crystal & symmetry & system & method & result \\
\hline
In2SnBi2 & C2/m & - & G0W0@r2SCAN & inelastic lifetime τ of 2 eV electrons in the G0W0 approximation 10.8 fs; G₀W₀ IMFP for 2 eV electrons 11.8 nm; G₀W₀ IMFP for 5 eV electrons 1.3 nm; inelastic lifetime τ of 2 eV holes in the G0W0 approximation 8.4 fs; inelastic scattering length of holes at 2 eV in the G0W0 approximation 7.5 nm \\
Li3Cu12Si4 & I-43d & start: r²SCAN & G0W0@r2SCAN & inelastic lifetime τ of 2 eV electrons in the G0W0 approximation 14.8 fs; G₀W₀ IMFP for 2 eV electrons 5.9 nm; inelastic lifetime τ of 2 eV holes in the G0W0 approximation 12.8 fs; inelastic scattering length of holes at 2 eV in the G0W0 approximation 1.9 nm; G₀W₀ IMFP for 5 eV electrons 1.8 nm \\
ScZrCu2 & Fm-3m & - & G0W0@r2SCAN & inelastic lifetime τ of 2 eV electrons in the G0W0 approximation 3.3 fs; G₀W₀ IMFP for 2 eV electrons 1.4 nm; G₀W₀ IMFP for 5 eV electrons 0.4 nm; inelastic lifetime τ of 2 eV holes in the G0W0 approximation 3.8 fs; inelastic scattering length of holes at 2 eV in the G0W0 approximation 1.8 nm \\
BiSb (bismuth antimonide) & Fm-3m & - & G0W0@r2SCAN & inelastic lifetime τ of 2 eV electrons in the G0W0 approximation 10.5 fs; G₀W₀ IMFP for 2 eV electrons 20.0 nm; G₀W₀ IMFP for 5 eV electrons 3.1 nm; inelastic lifetime τ of 2 eV holes in the G0W0 approximation 7.5 fs; inelastic scattering length of holes at 2 eV in the G0W0 approximation 8.9 nm \\
Sc3HfN4 & P6_3/mmc & - & G0W0@r2SCAN & inelastic lifetime τ of 2 eV electrons in the G0W0 approximation 6.8 fs; G₀W₀ IMFP for 2 eV electrons 2.6 nm; G₀W₀ IMFP for 5 eV electrons 0.7 nm; inelastic lifetime τ of 2 eV holes in the G0W0 approximation 14.4 fs; inelastic scattering length of holes at 2 eV in the G0W0 approximation 4.5 nm \\
Au2Zn3 & P-3m1 & - & G0W0@r2SCAN & inelastic lifetime τ of 2 eV electrons in the G0W0 approximation 14.6 fs; G₀W₀ IMFP for 2 eV electrons 16.8 nm; G₀W₀ IMFP for 5 eV electrons 3.9 nm; inelastic lifetime τ of 2 eV holes in the G0W0 approximation 9.8 fs; inelastic scattering length of holes at 2 eV in the G0W0 approximation 9.3 nm \\
CdIn & R-3m & - & G0W0@r2SCAN & inelastic lifetime τ of 2 eV electrons in the G0W0 approximation 12.7 fs; G₀W₀ IMFP for 2 eV electrons 19.0 nm; G₀W₀ IMFP for 5 eV electrons 4.3 nm; inelastic lifetime τ of 2 eV holes in the G0W0 approximation 13.2 fs; inelastic scattering length of holes at 2 eV in the G0W0 approximation 17.9 nm \\
Ag3Zn5Al3 & P3m1 & - & G0W0@r2SCAN & inelastic lifetime τ of 2 eV electrons in the G0W0 approximation 12.9 fs; G₀W₀ IMFP for 2 eV electrons 12.5 nm; G₀W₀ IMFP for 5 eV electrons 2.8 nm; inelastic lifetime τ of 2 eV holes in the G0W0 approximation 15.8 fs; inelastic scattering length of holes at 2 eV in the G0W0 approximation 17.6 nm \\
TlS & Fm-3m & start: r²SCAN & G0W0@r2SCAN & inelastic lifetime τ of 2 eV electrons in the G0W0 approximation 6.3 fs; G₀W₀ IMFP for 2 eV electrons 3.5 nm; inelastic lifetime τ of 2 eV holes in the G0W0 approximation 6.0 fs; inelastic scattering length of holes at 2 eV in the G0W0 approximation 3.7 nm; G₀W₀ IMFP for 5 eV electrons 2.1 nm \\
InSn2Se4 & R-3m & start: r²SCAN & G0W0@r2SCAN & inelastic lifetime τ of 2 eV electrons in the G0W0 approximation 11.7 fs; G₀W₀ IMFP for 2 eV electrons 4.9 nm; inelastic lifetime τ of 2 eV holes in the G0W0 approximation 5.3 fs; inelastic scattering length of holes at 2 eV in the G0W0 approximation 2.3 nm; G₀W₀ IMFP for 5 eV electrons 1.0 nm \\
BaCu2Bi2 & I4/mmm & - & G0W0@r2SCAN & inelastic lifetime τ of 2 eV electrons in the G0W0 approximation 8.9 fs; G₀W₀ IMFP for 2 eV electrons 6.3 nm; G₀W₀ IMFP for 5 eV electrons 1.6 nm; inelastic lifetime τ of 2 eV holes in the G0W0 approximation 7.5 fs; inelastic scattering length of holes at 2 eV in the G0W0 approximation 3.2 nm \\
AuSb2 & Pa-3 & start: r²SCAN & G0W0@r2SCAN & inelastic lifetime τ of 2 eV electrons in the G0W0 approximation 7.7 fs; G₀W₀ IMFP for 2 eV electrons 3.7 nm; inelastic lifetime τ of 2 eV holes in the G0W0 approximation 7.8 fs; inelastic scattering length of holes at 2 eV in the G0W0 approximation 4.8 nm; G₀W₀ IMFP for 5 eV electrons 1.4 nm \\
Sc2PS & R-3m & - & G0W0@r2SCAN & inelastic lifetime τ of 2 eV electrons in the G0W0 approximation 3.8 fs; G₀W₀ IMFP for 2 eV electrons 1.2 nm; G₀W₀ IMFP for 5 eV electrons 0.6 nm; inelastic lifetime τ of 2 eV holes in the G0W0 approximation 17.3 fs; inelastic scattering length of holes at 2 eV in the G0W0 approximation 7.1 nm \\
Ni3Ga3Al & R3m & - & G0W0@r2SCAN & inelastic lifetime τ of 2 eV electrons in the G0W0 approximation 12.3 fs; G₀W₀ IMFP for 2 eV electrons 9.6 nm; G₀W₀ IMFP for 5 eV electrons 3.1 nm; inelastic lifetime τ of 2 eV holes in the G0W0 approximation 7.5 fs; inelastic scattering length of holes at 2 eV in the G0W0 approximation 1.0 nm \\
YZr3N4 & Pm-3m & - & G0W0@r2SCAN & inelastic lifetime τ of 2 eV electrons in the G0W0 approximation 5.5 fs; G₀W₀ IMFP for 2 eV electrons 3.4 nm; G₀W₀ IMFP for 5 eV electrons 1.1 nm; inelastic lifetime τ of 2 eV holes in the G0W0 approximation 6.3 fs; inelastic scattering length of holes at 2 eV in the G0W0 approximation 5.0 nm \\
ordered Hf0.75Zr0.25N & Pm-3m & - & G0W0@r2SCAN & inelastic lifetime τ of 2 eV electrons in the G0W0 approximation 7.4 fs; G₀W₀ IMFP for 2 eV electrons 6.8 nm; G₀W₀ IMFP for 5 eV electrons 1.2 nm; inelastic lifetime τ of 2 eV holes in the G0W0 approximation 6.8 fs; inelastic scattering length of holes at 2 eV in the G0W0 approximation 6.9 nm \\